Compound	Symmetry	System	Method	Calculated band gap [eV]
MgCdHgS3	-	slab cut parallel to the (010) plane, film thickness ca. 8 Å, Miller indices {100} in the underlying tetragonal lattice, Se substitution at the outermost S positions	DFT-r2SCAN	1.53
Bi6Se4S2Te3	Cm	-	optB88-vdW	0.61